DFT results

Compound  Symmetry  System  Theory  Computed Eg [eV]  experiment
Bi2CdS4  C2/m, monoclinic  on the r2SCAN+rVV10 structure  evGW0  2.08  -
Tl6SeI4  P4/mnc, tetragonal  on the r2SCAN+rVV10 structure  DD-RSH-CAM with spin-orbit coupling  1.89  band gap = 1.86 eV